DFT results

Q: What does r2SCAN give for Ba$_{\mathrm{Hf}}$ in m-hafnium(IV) oxide (spin-polarized, total moment 0 μB at charge state 0 and 1 μB at charge state -1) (remark: one charge is never the lowest (negative U); from an extrapolated curve; such values missed their lab check)?
A: The E$_{rel}$ (q = 0, from the q = -1 geometry) is 1.98 eV and the electron–phonon coupling strength (Huang–Rhys factor) in charge state 0, from the geometry of charge state -1 is 46.

Q: What does DD-r²SCAN give for Pt$_{\mathrm{i}}$ in beta-trisilicon tetranitride (spin-polarized, total moment 0 μB at charge state +2 and 1 μB at charge state +1) (remark: the spin is unsure; a lower electronic state was found; such values missed their lab check)?
A: The E$_{rel}$ (q = +2, from the q = +1 geometry) is 1.03 eV, the electron–phonon coupling strength (Huang–Rhys factor) in charge state +2, from the geometry of charge state +1 is 17, the ħω_eff, charge state q = +2, along the +2/+1 configuration coordinate is 55 meV, the E$_{rel}$ (q = +1, from the q = +2 geometry) is 1.11 eV, the electron–phonon coupling strength (Huang–Rhys factor) in charge state +1, from the geometry of charge state +2 is 20 and the ħω_eff, charge state q = +1, along the +2/+1 configuration coordinate is 49 meV.

Q: What does r2SCAN give for V$_{\mathrm{Si}}$ in 4H-carborundum (Si_h site, net magnetic moment 2 μB at q = 0 and 3 μB at q = -1, not the lowest-energy form but a metastable one at q = 0) (remark: may be a broken-symmetry spin state; such values missed their lab check)?
A: The E$_{rel}$ (q = 0, from the q = -1 geometry) is 0.22 eV, the electron–phonon coupling strength (Huang–Rhys factor) in charge state 0, from the geometry of charge state -1 is 3.1, the ħω_eff, charge state q = 0, along the 0/-1 configuration coordinate is 54 meV, the E$_{rel}$ (q = -1, from the q = 0 geometry) is 0.22 eV, the electron–phonon coupling strength (Huang–Rhys factor) in charge state -1, from the geometry of charge state 0 is 3.1 and the ħω_eff, charge state q = -1, along the 0/-1 configuration coordinate is 55 meV.

Q: What does HSE06 give for the Au$_{\mathrm{Si}}$–Al$_{\mathrm{Si}}$ pair in diamond cubic elemental silicon (spin-polarized, total moment 2 μB at charge state 0 and 1 μB at charge state -1) (remark: the spin is unsure; such values missed their lab check)?
A: The E$_{rel}$ (q = 0, from the q = -1 geometry) is 0.14 eV, the electron–phonon coupling strength (Huang–Rhys factor) in charge state 0, from the geometry of charge state -1 is 9.4, the ħω_eff, charge state q = 0, along the 0/-1 configuration coordinate is 15 meV, the E$_{rel}$ (q = -1, from the q = 0 geometry) is 0.14 eV, the electron–phonon coupling strength (Huang–Rhys factor) in charge state -1, from the geometry of charge state 0 is 9.6 and the ħω_eff, charge state q = -1, along the 0/-1 configuration coordinate is 15 meV.